Simulation summary

Q: What does PBEsol give for a neutral missing Hf atom (site 1 of 2) in ordered Hf<sub>0.75</sub>Zr<sub>0.25</sub>O<sub>2</sub> (I-42m, no. 121) (24-atom simulation cell, with respect to the elemental phases) (remark: doubtful: the cell may not be fully relaxed)?
A: The E<sub>f</sub> is 17.1 eV.

Task: estimate the PET-MAD-S 1.6 (machine-learned potential) result for a neutral missing S atom (next to 3 W) in NbWS<sub>4</sub> (P-6m2, no. 187) (24-atom simulation cell, with respect to the elemental phases) (remark: doubtful: it includes the strain energy of another functional's geometry).
Answer: E<sub>f</sub> 3.8 eV

Q: What does LDA give for a neutral missing Pd atom in IrPt<sub>2</sub>PdSi<sub>4</sub> (Pm, no. 6) ((001) biaxial strain ε = +2% (indexed on the ordered crystal's axes), 32 atoms per cell, elemental reference states) (remark: doubtful: it includes the strain energy of another functional's geometry)?
A: The E<sub>f</sub> is 2.7 eV.

Q: What does PBEsol give for a neutral Sb-on-Cd antisite in KCdSb (P4/nmm) (24-atom cell, from the pure elements)?
A: The E<sub>f</sub> is 1.3 eV.

Q: What does LDA give for a neutral missing Te atom (site 1 of 3) in SnGe<sub>4</sub>Se<sub>2</sub>Te<sub>3</sub> (Cm, no. 8) (30-atom simulation cell, with respect to the elemental phases) (remark: doubtful: it includes the strain energy of another functional's geometry)?
A: The E<sub>f</sub> is 3.1 eV.

Task: estimate the revPBE result for a neutral missing Ge atom (6-fold site) in ordered Sn<sub>1.5</sub>Ge<sub>1.5</sub>N<sub>4</sub> (R-3m, no. 166) (28-atom simulation cell, with respect to the elemental phases) (remark: doubtful: it includes the strain energy of another functional's geometry).
Answer: E<sub>f</sub> 6.1 eV

Task: estimate the PBE result for a neutral missing O atom (site 5 of 8) in Sc<sub>3</sub>Zn<sub>2</sub>InO<sub>8</sub> (Cm, no. 8) (28-atom simulation cell, with respect to the elemental phases) (remark: doubtful: it includes the strain energy of another functional's geometry).
Answer: E<sub>f</sub> 4.1 eV

Q: What does MACE-MPA-0 (machine-learned potential) give for a neutral H interstitial defect in HfSiSe (P4/nmm, no. 129) (24-atom simulation cell, with respect to the elemental phases) (remark: doubtful: it relaxed to a cell whose proportions differ from the given one's by over 8%)?
A: The E<sub>f</sub> is 0.5 eV.

Task: estimate the PBE result for a neutral missing O atom (next to 2 Ge and 1 Si) in ordered Ge<sub>0.5</sub>Si<sub>0.5</sub>O<sub>2</sub> (Cmmm, no. 65) (48-atom simulation cell, with respect to the elemental phases).
Answer: E<sub>f</sub> 4.2 eV

Task: estimate the PET-OMat-S (machine-learned potential) result for a neutral missing C atom (site 1 of 2) in 4H-SiC (32-atom cell, C-rich growth conditions).
Answer: E<sub>f</sub> 3.7 eV

Q: What does SevenNet-l3i5 (machine-learned potential) give for a neutral missing Si atom in Co<sub>3</sub>NiSi<sub>8</sub> (Pm-3m, no. 221) (24-atom simulation cell, with respect to the elemental phases)?
A: The E<sub>f</sub> is 1.6 eV.

Task: estimate the PBE result for a neutral In-on-Zn antisite in ZnInAlS<sub>4</sub> (R3m, no. 160) (28-atom simulation cell, with respect to the elemental phases).
Answer: E<sub>f</sub> 1.1 eV

Q: What does r2SCAN give for a neutral missing Ga atom (site 4 of 7) in Ga<sub>7</sub>As<sub>3</sub>Sb<sub>4</sub> (P1, no. 1) (28-atom simulation cell, with respect to the elemental phases) (remark: doubtful)?
A: The E<sub>f</sub> is 2.6 eV.

Task: estimate the PBEsol result for a neutral Si-on-Ge antisite in Ge2SiN4 (Fd-3m) (28-atom cell, from the pure elements).
Answer: E<sub>f</sub> -2.3 eV

Q: What does PBE give for a neutral O interstitial defect in ordered In<sub>0.75</sub>Al<sub>0.25</sub>P (P-4m2, no. 115) (32-atom simulation cell, with respect to the elemental phases)?
A: The E<sub>f</sub> is -2.1 eV.

Task: estimate the MACE-MPA-0 (machine-learned potential) result for a neutral missing O atom (3-fold site) in Li<sub>2</sub>ZrTeO<sub>6</sub> (R3, no. 146) (40-atom simulation cell, with respect to the elemental phases).
Answer: E<sub>f</sub> 2.9 eV

Q: What does PBE give for a neutral Zn-on-Mg antisite (site 1 of 2) in ordered Mg<sub>0.75</sub>Zn<sub>0.25</sub>O (P-6m2, no. 187) (32-atom simulation cell, with respect to the elemental phases)?
A: The E<sub>f</sub> is 2.6 eV.

Q: What does SevenNet-0+D3(BJ) (machine-learned potential) give for neutral Al on the Ga site in InGaAl4P4As2 (#5) (supercell size: 48 atoms, reference: pure elements)?
A: The E<sub>f</sub> is -0.3 eV.

Task: estimate the PBEsol result for a neutral H interstitial defect in ordered Sn<sub>0.125</sub>Si<sub>0.875</sub>C (Pm, no. 6) (32-atom simulation cell, with respect to the elemental phases) (remark: doubtful: it includes the strain energy of another functional's geometry).
Answer: E<sub>f</sub> 2.4 eV

Q: What does PBEsol give for a neutral Ir-on-Al antisite in IrCoAl<sub>2</sub> (P4/mmm, no. 123) (32-atom simulation cell, with respect to the elemental phases)?
A: The E<sub>f</sub> is 2.8 eV.

Task: estimate the PBE result for a neutral missing Ni atom in vaesite (NiS<sub>2</sub>) (24-atom cell, Ni-rich growth conditions) (remark: doubtful: it includes the strain energy of another functional's geometry).
Answer: E<sub>f</sub> 0.9 eV

Q: What does PBE+D3 give for a neutral Mg-on-Sr antisite in SrMg<sub>2</sub>Bi<sub>2</sub> (P-3m1, no. 164) (30-atom simulation cell, with respect to the elemental phases) (remark: doubtful: it includes the strain energy of another functional's geometry)?
A: The E<sub>f</sub> is 2.3 eV.

Task: estimate the PBEsol result for neutral interstitial Co in CoNi<sub>3</sub>Si<sub>8</sub> (Pmmm, no. 47) (24-atom simulation cell, with respect to the elemental phases).
Answer: E<sub>f</sub> -0.1 eV

Q: What does PBEsol give for a neutral Pb-on-Ca antisite in CaPbTi<sub>2</sub>O<sub>6</sub> (P4mm, no. 99) (40-atom simulation cell, with respect to the elemental phases)?
A: The E<sub>f</sub> is 4.0 eV.